DFT results

Compound & Symmetry & Case & Method & Remark & Magnetization M [Bohr magnetons per atom] \\
\hline
Fe7Ni & Pmmm & +2% (100) biaxial strain & GGA-PBEsol & - & 2.18 \\
MnIrP & P-62m & - & r²SCAN & - & 1.17 \\
Fe6AlGe & P4/mmm & - & HSE & - & 2.10 \\
CoAu6Al & P4/mmm & - & r²SCAN & not the ground state & 0.00 \\
Co4Al3Si & P4/mmm & - & PBEsol+SOC & - & 0.14 \\
Sr2NiTaO6 & Fm-3m & - & PBEsol+SOC & - & 0.10 \\
cubic CoO & Fm-3m & +0.8% (110) biaxial strain & LAK & not the ground state & 1.50 \\
BaMo2O4 & Imma & - & SCAN+rVV10 & - & 0.00 \\